Calculated properties

F-43m 3C-SiC with Te impurities filling 6.25% of the C sites (N_Te = 3.0×10²¹ cm⁻³), periodic array of neutral dopants, at the undoped r2SCAN lattice, no spin-orbit coupling
functional: LAK on r²SCAN geometries
remark: not checked against measurements
shift on doping of the lowest level into which the conduction band edge splits: -1.807 eV
spectral weight of the lowest level into which the conduction band edge splits: 31 %
shift on doping of the second-lowest level into which the conduction band edge splits: 0.086 eV
spectral weight of the second-lowest level into which the conduction band edge splits: 66 %

wurtzite beryllium monoxide, magnesium on the beryllium site, charge -2, no free-carrier scattering, 1e20 defects/cm³, averaged over directions
functional: r²SCAN + T-matrix and Boltzmann transport
remark: this method missed its lab check on dopants that give free carriers; the defect's scattering is probably a little low
lattice thermal conductivity at 300 K (with only the defect's force-constant change): 92.3 W/(m K)

gaseous NiOBr, name: bromooxonickel
functional: ωB97M-V without VV10//ωB97X-D3(BJ)
dipole moment: 0.71 D

gas-phase reaction TaCl3 → TaCl2 + Cl
functional: r²SCAN-D4//PBE0-D3(BJ)
remark: a ground state's spin is unsure
bond dissociation enthalpy at 298 K: 469.9 kJ/mol